Computed values

crystal	space group	functional	remark	result	observed
alpha-copper arsenate	No. 14	HSE	-	calculated minimum vertical gap between the valence and conduction bands 3.87 eV	-
Mg3[BPO4(OH)3]2·6H2O	P-1	HSE	-	calculated minimum vertical gap between the valence and conduction bands 7.33 eV; calculated band gap with SOC 7.20 eV	-
BaAg(SO$_4$)$_2$	No. 2	r²SCAN	-	calculated minimum vertical gap between the valence and conduction bands 0.86 eV	-
NaSrVO$_4$	No. 14	HSE	-	calculated minimum vertical gap between the valence and conduction bands 5.44 eV; calculated band gap with SOC 5.44 eV	-
SrCaAgSb	No. 216	HSE	-	calculated minimum vertical gap between the valence and conduction bands 0.24 eV; calculated band gap with SOC 0.16 eV; calculated spin-orbit-corrected direct band-gap energy 0.19 eV	-
PbGaNbO5	C2/c	r²SCAN	-	calculated minimum vertical gap between the valence and conduction bands 2.67 eV; calculated band gap with SOC 2.63 eV	-
MnGe2Te2F2	P-4m2	r²SCAN	-	calculated minimum vertical gap between the valence and conduction bands 1.36 eV; calculated band gap with SOC 0.32 eV	-
CuMnCrO4	Imma	HSE	-	calculated minimum vertical gap between the valence and conduction bands 0.65 eV	-
hilgardite-type Pb$_2$B$_5$O$_9$I	-	HSE	-	calculated minimum vertical gap between the valence and conduction bands 4.15 eV; calculated band gap with SOC 3.41 eV; calculated spin-orbit-corrected direct band-gap energy 3.45 eV	-
Li6FeBr8	I4/mmm	HSE	-	calculated minimum vertical gap between the valence and conduction bands 3.88 eV	-
Na3TbBi2S6	C2/m	HSE	4f levels left out	calculated minimum vertical gap between the valence and conduction bands 2.98 eV	-
Y3Cu3Sb4	I-43d	HSE	-	calculated minimum vertical gap between the valence and conduction bands 0.68 eV; calculated band gap with SOC 0.50 eV; calculated spin-orbit-corrected direct band-gap energy 0.58 eV	-
RbBa$_2$Cr$_2$Cl$_{11}$	No. 139	HSE	-	calculated minimum vertical gap between the valence and conduction bands 3.89 eV	-
ordered Rb$_{1.5}$K$_{0.5}$AuSb	No. 6	HSE	-	calculated minimum vertical gap between the valence and conduction bands 1.58 eV; calculated band gap with SOC 1.51 eV; calculated spin-orbit-corrected direct band-gap energy 1.51 eV	-
ordered Mg$_{2.5}$Zn$_{0.5}$N$_2$	No. 59	HSE	-	calculated minimum vertical gap between the valence and conduction bands 2.13 eV; calculated band gap with SOC 2.05 eV	-
KAgTiF$_6$	No. 149	HSE	-	calculated minimum vertical gap between the valence and conduction bands 4.64 eV; calculated band gap with SOC 4.50 eV; calculated spin-orbit-corrected direct band-gap energy 4.53 eV	-
LiCu$_2$SbS$_4$	No. 121	HSE	-	calculated minimum vertical gap between the valence and conduction bands 1.25 eV; calculated band gap with SOC 1.24 eV; calculated spin-orbit-corrected direct band-gap energy 1.24 eV	-
ordered Sr$_{0.5}$Ca$_{0.5}$I$_2$	No. 10	HSE	-	calculated minimum vertical gap between the valence and conduction bands 4.55 eV; calculated band gap with SOC 4.22 eV; calculated spin-orbit-corrected direct band-gap energy 4.26 eV	-
Sr(NO$_3$)$_2$ (strontium nitrate)	No. 43	HSE	-	calculated minimum vertical gap between the valence and conduction bands 5.41 eV; calculated band gap with SOC 5.41 eV	-
La$_5$O$_2$NS$_4$	No. 12	HSE	-	calculated minimum vertical gap between the valence and conduction bands 2.76 eV; calculated band gap with SOC 2.26 eV	-
CoS2O6F2	P-3	HSE	-	calculated minimum vertical gap between the valence and conduction bands 5.03 eV	-
BaO$_2$ (barium peroxide)	No. 64	HSE	-	calculated minimum vertical gap between the valence and conduction bands 4.42 eV; calculated band gap with SOC 4.39 eV	-
Cr(N2H5)2(SO4)2	P-1	r2SCAN+rVV10	-	calculated minimum vertical gap between the valence and conduction bands 1.91 eV	-
BaAu$_2$P$_4$	No. 70	HSE	-	calculated minimum vertical gap between the valence and conduction bands 1.09 eV; calculated band gap with SOC 0.74 eV; calculated spin-orbit-corrected direct band-gap energy 1.13 eV	-
NaH$_3$Se$_2$O$_6$ (sodium trihydrogen selenite)	No. 14	HSE	-	calculated minimum vertical gap between the valence and conduction bands 5.96 eV; calculated band gap with SOC 5.81 eV	optical gap = 4.9 eV (single crystal, 298 K, approximate value, optical absorption edge), optical gap = 4.95 eV (α, single crystal, 293 K, optical absorption edge)
K2SiO2(OH)2·5H2O	P21	HSE	-	calculated minimum vertical gap between the valence and conduction bands 6.64 eV; calculated band gap with SOC 6.50 eV	-
RbFeMo2O8	P-3m1	HSE	-	calculated minimum vertical gap between the valence and conduction bands 3.89 eV	-
KSr$_2$ScCl$_8$	No. 10	HSE	-	calculated minimum vertical gap between the valence and conduction bands 5.33 eV; calculated band gap with SOC 5.29 eV	-
Na$_5$AuO$_4$	No. 12	HSE	-	calculated minimum vertical gap between the valence and conduction bands 3.46 eV; calculated band gap with SOC 3.30 eV; calculated spin-orbit-corrected direct band-gap energy 3.48 eV	-
orthorhombic La$_2$CoO$_4$	-	r2SCAN+U	-	calculated minimum vertical gap between the valence and conduction bands 2.54 eV	-
CuIn3As2Te2	P-4m2	HSE	-	calculated minimum vertical gap between the valence and conduction bands 0.50 eV; calculated band gap with SOC 0.32 eV; calculated spin-orbit-corrected direct band-gap energy 0.32 eV	-
Rb2CuBr7	I4/mmm	HSE	-	calculated minimum vertical gap between the valence and conduction bands 1.10 eV; calculated band gap with SOC 1.08 eV	-